Calculated properties

When hexagonal TaB2(10-11) covered by hexagonal MoP(10-11), coincidence cell 2 is calculated with r2SCAN+rVV10, the work of separation is 4.60 J/m², the shortest distance across is 2.34 Å and the contact potential is 0.197 eV. We ran r2SCAN+rVV10 on fcc Cu(111) covered by tetragonal TiAl(101), coincidence cell 3 and found that its work of separation is 3.45 J/m², its shortest distance across is 2.40 Å and its contact potential is -0.600 eV. We ran r2SCAN+rVV10 on cubic LiBr(100) covered by cubic CoSi(100) (remark: this method failed a lab check: work of separation) and found that its work of separation is 0.439 J/m². When orthorhombic LaRhO3(001) covered by tetragonal InGaP2(100) [zincblende (110)] is calculated with r2SCAN+rVV10, the work of separation is 2.04 J/m², the shortest distance across is 1.90 Å and the interface dipole is 0.671 eV. We ran r2SCAN+rVV10 on Pnma LaBO3(101) on Pnna GeAsSe(001) and found that its work of separation is 0.328 J/m², its shortest distance across is 3.00 Å and its interface dipole is -0.304 eV. When hexagonal WSe2(0001) covered by tetragonal BiOI(001) is calculated with r2SCAN+rVV10, the work of separation is 0.266 J/m², the shortest distance across is 3.83 Å and the interface dipole is -0.00846 eV. We ran r2SCAN+rVV10 on cubic Sr3SnO(100) covered by cubic Mo3Ge(100) and found that its work of separation is 2.50 J/m², its shortest distance across is 2.93 Å and its contact potential is 0.593 eV. We ran r2SCAN+rVV10 on Fm-3m Ba2MgWO6(110) on Pm-3m BaSnO3(110), fit 2 and found that its work of separation is 1.00 J/m², its shortest distance across is 2.18 Å and its interface dipole is -0.617 eV. When rhombohedral MgTiO3(0001) covered by cubic InAs(111)A, coincidence cell 2 is calculated with r2SCAN+rVV10, the work of separation is 0.942 J/m², the shortest distance across is 2.37 Å and the interface dipole is 1.00 eV. When P63mc AlN(10-10) on P4/nmm PbBrF(001) is calculated with r2SCAN+rVV10, the work of separation is 0.564 J/m², the shortest distance across is 2.40 Å and the interface dipole is -0.274 eV. When thortveitite-type In2Si2O7(010) covered by trigonal MgI2(0001) is calculated with r2SCAN+rVV10, the work of separation is 0.352 J/m², the shortest distance across is 3.09 Å and the interface dipole is -0.811 eV. We ran r2SCAN+rVV10 on rhombohedral RbSmSe2(10-14) covered by monoclinic NdSe2(10-2) and found that its work of separation is 0.743 J/m², its shortest distance across is 2.80 Å and its interface dipole is 1.66 eV.